We ran MACE-MPA-0 (machine-learned potential) on a (100)-oriented surface of orthorhombic Au3 Bi1 (Pmmn) (film thickness 6.8 Å) and found that its surface energy γ is 0.60 J/m2.
We ran r2SCAN on rhombohedral C1 N1 Nb1 Ta1 (R3m) and found that its mean density of states in a window of roughly ±0.2 eV centred on E_F is 0.271 states/eV per atom and its average band velocity magnitude at E_F is 8.104 10⁵ m/s.
When the point defect Au_{Zn} in monoclinic Mg2 O3 Zn1 (P2/m) (1/8 substitution) is calculated with PBEsol, the ΔE_sub is 4.90 eV.
When the point defect O_{Br} in a sheet of As1 Br1 Zr1 (1/12 substitution) is calculated with SevenNet-l3i5+D3(BJ) (machine-learned potential), the ΔE_sub is -1.42 eV.
When a sheet of Mo2SSe3 (Pmn21) (1 layer) is calculated with HSEsol, the calculated energy band gap is 1.97 eV.
When cubic Ir1 Si2 (Fm3̄m) is calculated with vdW-DF-C09, the calculated energy band gap is 0.00 eV.
When a (001)-oriented surface of alpha-magnesium hydride (P4₂/mnm) (film thickness 9.0 Å) is calculated with r2SCAN, the calculated energy band gap is 4.08 eV.
We ran EAM (force field) on the (001) surface of Al2Cu (Immm) (16.6 Å film) and found that its surface energy γ is 1.11 J/m2.
When a neutral Ru-on-Re antisite in ReRu (R-3m) (32-atom cell) is calculated with PBEsol, the average outward displacement of the defect's nearest neighbors is -0.006 Å and the maximum atomic displacement in the host lattice is 0.009 Å.
We ran PBEsol on the neutral point defect Co_{Ni} in orthorhombic Al2 Co1 Ni1 (Pmma) (cell size N_atoms = 32) and found that its mean density of states in a window of roughly ±0.4 eV centred on E_F is 0.555 states/eV per atom, its net spin magnetic moment per cell is 0.022 μ_B and its maximum spin magnetic moment on a single atom is 0.007 μ_B.
When monoclinic Ge2 Si6 Ta1 Ti3 (C2) is calculated with PET-OMat-S (machine-learned potential), the compression modulus is 141 GPa.
We ran SevenNet-l3i5 (machine-learned potential) on rhombohedral Ge6 Hf3 Ni7 Zr1 (R3̄m) and found that its shear modulus (VRH average) is 58.82 GPa, its Young's modulus (Voigt–Reuss–Hill average) is 157.8 GPa, its maximum phonon frequency at Γ (simulation cell) is 257.8 1/cm and its enthalpy of mixing ΔH_mix from the Im3̄m end members Hf₄Ni₇Ge₆ and Zr₄Ni₇Ge₆ is -0.713 meV per atom.
When the point defect I_{S} (next to 3 Sb) in hexagonal Nb1 S4 Sb1 (P6̄m2) (1/16 substitution) is calculated with PBE+D3(BJ), the ΔE_sub is -0.59 eV.
When Mg3As2P4 (P-43m) is calculated with r2SCAN, the mean density of states in a window of roughly ±0.4 eV centred on E_F is 0.256 states/eV per atom.
We ran PBEsol on a (112̄0)-oriented surface of rhombohedral sodium yttrium chloride (Na₃YCl₆) (R3̄) (film thickness 7.0 Å) and found that its valence band maximum below the vacuum level is 7.11 eV.
We ran r2SCAN on the neutral point defect Sc_{Cu} in trigonal Cu2 Ga1 O4 Sc1 (P3̄m1) (cell size N_atoms = 32) and found that its average outward displacement of the defect's nearest neighbors is 0.122 Å and its maximum atomic displacement in the host lattice is 0.124 Å.
We ran PBE on a (112̄0)-oriented surface of rhombohedral Cd3 Hg2 S4 Se1 (R3m) (film thickness 4.2 Å) and found that its electron affinity χ is 4.13 eV.
We ran PET-OMat-S (machine-learned potential) on ZrNb3Si2C6 (P3m1) and found that its elastic stiffness constant C44 is 24.25 GPa and its Poisson's ratio (Voigt–Reuss–Hill average) is 0.365.
We ran PBE0@PBE on the (001) surface of RbSO2F (P21/m) (13.6 Å film) and found that its calculated E_g^dir is 6.486 eV.
We ran PBEsol on the point defect Br_{Se} in hexagonal K1 Nb1 Se2 (P6₃/mmc) ((0001)-oriented, in-plane biaxial strain of -2%, 1 of 16 sites doped) (remark: doubtful: it includes the strain energy of another functional's geometry) and found that its ΔE_sub is 1.36 eV.
We ran PBE+D3(BJ) on a (010) thin film of Ba2 Ge1 Si1 (about 8 Å thick, orientation given in the ordered crystal's axes, with lead in place of the outermost silicon) and found that its work function φ is 3.03 eV.
When the (001) surface of α-cristobalite GeO2 (P41212) (9.1 Å film) is calculated with HSE06@PBE, the valence band maximum below the vacuum level is 9.53 eV.
When the point defect P_{Te} in trigonal Cd2 Se1 Te1 (P3m1) (1/9 substitution) is calculated with PBEsol, the lattice parameter along the a axis is 4.401 Å, the unit-cell edge length c is 7.284 Å, the average of the 4 shortest interatomic distances from the doping site is 2.486 Å and the per-atom volume change ΔV/V_0 is -2.006 %.
We ran r2SCAN+rVV10 on a (111)-oriented surface of alpha-chromium (film thickness 6.5 Å) and found that its surface energy γ is 4.18 J/m2. When Cr (bcc, Im-3m) is measured, the mean surface energy is 2.2 J/m².